Formula; Symmetry; Functional; Incompressibility [GPa]
Li₂BiNbO₆; R3̄, #148; PBE; 119